{"compound": "MgY2Ni4Si3", "space_group": "P-4m2", "system": "+0.5% biaxial strain in the (110) plane", "method": "SevenNet-l3i5 (machine-learned potential)", "average volume per atom [Å3/atom]": 16}
{"compound": "magnesium hafnium nitride MgHf₄N₅", "space_group": "Immm", "method": "HISS", "calculated band gap Eg [eV]": 0.0}
{"compound": "BaPdSn₂ intermetallic", "space_group": "Cmcm", "method": "rev-vdW-DF2", "electronic density of states near the Fermi level (within about 0.2 eV) [states/eV per atom]": 0.555}
{"compound": "Y₄Pd₂ZnGa intermetallic", "space_group": "R3̄m", "method": "DFT-PBEsol", "heat of formation [eV per atom]": -0.7}
{"compound": "HgZn₄Se₂Te₃", "space_group": "R3m", "method": "DFT-PBEsol", "average volume per atom [Å3/atom]": 27}
{"compound": "Pb₂Zn₂S₃Te", "space_group": "Amm2", "system": "at 2 GPa", "method": "vdW-DF-cx", "remark": "doubtful: the gap is so narrow that the bands may be crossed or inverted", "calculated lowest direct bandgap [eV]": 0.701}
{"compound": "Na2LiSbS4", "space_group": "I-4", "system": "on the lattice of Na2LiSbSe4", "method": "DFT (LDA)", "remark": "doubtful", "effective mass of electrons [m_0]": 0.39}
{"compound": "PbZn₂SSe₂", "space_group": "P3m1", "method": "DFT-PBEsol", "average volume per atom [Å3/atom]": 20}
{"compound": "Nb3WPt4Si4", "space_group": "Pm", "method": "DFT-r2SCAN", "heat of formation [eV per atom]": -0.7}
{"compound": "Mo4AlGeC2", "space_group": "P-6m2", "system": "+2.4% biaxial strain in the (10-10) plane", "method": "DFT-PBEsol", "average volume per atom [Å3/atom]": 13}
{"compound": "GaAl₄N₂P₃", "space_group": "R3m", "system": "-0.8% biaxial strain in the (10-10) plane", "method": "PET-MAD-S 1.6 (machine-learned potential)", "strain energy [meV atom⁻¹]": 1.511, "average in-plane stress (σxx + σyy)/2 (tensile > 0) [GPa]": -1.864}
{"compound": "strontium lead magnesium hydride SrPbMgH₆", "space_group": "P3m1", "method": "DFT (LDA)", "heat of formation [eV per atom]": -0.2}
{"compound": "TeSe₃O₈", "space_group": "Pm", "system": "+2% uniaxial strain along [010]", "method": "r²SCAN+rVV10", "median optical transition energy E_med [eV]": 7.017}
{"compound": "murdochite-type Mg₆MnO₈", "system": "+1% uniaxial strain along [001]", "method": "DFT (LDA)", "total magnetic moment per atom [μB/atom]": 0.2}
{"compound": "Ga₄P₃Bi", "space_group": "I4̄2m", "method": "DFT-PBEsol", "arithmetic mean of the Voigt and Reuss shear moduli [GPa]": 42.77, "VRH-averaged elastic modulus E [GPa]": 106.5, "C11 [GPa]": 110.4, "C12 [GPa]": 49.09, "C13 [GPa]": 50.07}
{"compound": "H₂Ca₂O₃", "space_group": "P3̄m1", "system": "+1.6% uniaxial strain along [11-20], other dimensions held", "method": "rev-vdW-DF2", "effective mass of electrons [m_0]": 0.52}
{"compound": "LiMoPO", "space_group": "Pmma", "system": "-2.4% biaxial strain in the (100) plane", "method": "DFT-r2SCAN", "cell length a [Å]": 5.926, "cell length b [Å]": 3.031, "cell length c [Å]": 6.133, "ρ [g/cm^3]": 4.519, "average nearest-neighbor distance [Å]": 2.026, "shortest bond length from P to its first coordination sphere [Å]": 2.452}
{"compound": "Li₂CdSTe", "space_group": "P3m1", "system": "+4.5% biaxial strain in the (0001) plane", "method": "DFT (LDA)", "hole conductivity effective mass (directional harmonic mean) [m_0]": 0.328}
{"compound": "Pt₇Ni₄ intermetallic", "space_group": "P1̄", "method": "DFT-PBEsol", "total magnetic moment per atom [μB/atom]": 0.4}
{"compound": "Hf₄ZrFe₅ intermetallic", "space_group": "P4/mmm", "method": "DFT-PBEsol", "cell length a [Å]": 3.110, "cell length c [Å]": 15.55, "ρ [g/cm^3]": 11.97, "average nearest-neighbor distance [Å]": 2.691}
{"compound": "rubidium silver chloride Rb₂AgCl", "space_group": "Cmcm", "method": "DFT-r2SCAN", "K0 [GPa]": 13}
{"compound": "calcium lithium platinum germanide Ca₂LiPt₄Ge₃", "space_group": "P4̄m2", "method": "DFT-r2SCAN", "ρ [g/cm^3]": 9.846, "average nearest-neighbor distance [Å]": 2.612, "cell length a [Å]": 4.175, "average distance from the Li site to its 4 nearest neighbors [Å]": 2.521}
{"compound": "hexagonal Laves phase YOs₂", "system": "+3.6% biaxial strain in the (0001) plane", "method": "DFT-PBEsol", "electronic density of states near the Fermi level (within about 0.4 eV) [states/eV per atom]": 1.008, "strain energy [meV atom⁻¹]": 33.22, "average in-plane stress (σxx + σyy)/2 (tensile > 0) [GPa]": 9.012}
{"compound": "MgZn₃S₂Se₂", "space_group": "Pmm2", "system": "on the lattice of CdZn3S2Se2", "method": "DFT-PBEsol", "ΘD (elastic) [K]": 298.0}
{"compound": "C₁₉H₁₄F₆N₂", "space_group": "P1̄", "system": "at 1.5 GPa", "method": "rVV10", "remark": "doubtful: the cell isn't fully relaxed", "calculated band gap Eg [eV]": 1.5}
{"compound": "TaCu₃ intermetallic", "space_group": "Fm3̄m", "method": "HISS", "electronic density of states near the Fermi level (within about 0.2 eV) [states/eV per atom]": 0.240, "mean Fermi speed [10⁵ m/s]": 6.163}
{"compound": "lithium ruthenium oxide LiRuO₃", "space_group": "R3̄", "method": "vdW-DF3-opt2", "average volume per atom [Å3/atom]": 11}
{"compound": "Zn4Pd6SnPb", "space_group": "C2/m", "method": "PET-OMat-S (machine-learned potential)", "remark": "without LO-TO splitting", "highest phonon wavenumber at q = 0 (without LO–TO splitting) [1/cm]": 174}
{"compound": "Mg₃Y₄Ag intermetallic", "space_group": "P4/mmm", "system": "-1% biaxial strain in the (110) plane", "method": "rVV10", "electronic density of states near the Fermi level (within about 0.2 eV) [states/eV per atom]": 1.127}
{"compound": "Sr₂TeSe₂", "space_group": "I4/mmm", "system": "at 1 GPa", "method": "DFT-r2SCAN", "hole conductivity effective mass (directional harmonic mean) [m_0]": 0.565}
{"compound": "silver manganese vanadium sulfide Ag₃Mn₃VS₈", "space_group": "R3̄m", "method": "PET-OMat-S (machine-learned potential)", "remark": "without LO-TO splitting", "highest phonon wavenumber at q = 0 (without LO–TO splitting) [1/cm]": 292}
{"compound": "tantalum molybdenum nitride Ta₃MoN₂", "space_group": "P3̄m1", "system": "P-3m1 order with 25% unlike pairs", "method": "vdW-DF-cx", "remark": "doubtful: it includes the strain energy of another functional's geometry", "total energy with respect to the P3m1-ordered phase [meV atom⁻¹]": 0.783}